K5Na7O6 in C2; DFT (r2SCAN); E_f -1.22 eV per atom
trigonal SrIr₂P₂ in P3₁21, #152; DFT-PBE; E_f -0.92 eV per atom
KLaTcO4 in P4/nmm; DFT (r2SCAN); E_f -2.39 eV per atom
orthorhombic ordered Cs₀.₇₅Li₀.₂₅Ge in Cmcm, #63; DFT (r2SCAN); E_f -0.32 eV per atom